DFT results

DFT-HSE06 run on Cu2ZnSiS3Se (space group Cm) finished: shortest distance between two atoms = 2.146 Å
DFT-HSE06 run on Sr2HfPbO6 (space group P21/c) finished: shortest distance between two atoms = 2.079 Å
DFT-r2SCAN run on TaNbN (space group P21/m) finished: shortest distance between two atoms = 2.145 Å
DFT-HSE06 run on MgZn3SSe3 (space group Cm) finished: shortest distance between two atoms = 2.361 Å
DFT-r2SCAN run on Au3Ag4Sn2 (space group C2/m) finished: shortest distance between two atoms = 2.918 Å
DFT-r2SCAN run on Pb3S2Se (space group P21/m) finished: shortest distance between two atoms = 2.948 Å
DFT-HSE06 run on AuAlS2 (space group P2/c) finished: shortest distance between two atoms = 2.336 Å
DFT-HSE06 run on In2GaP2As (space group Cm) finished: shortest distance between two atoms = 2.367 Å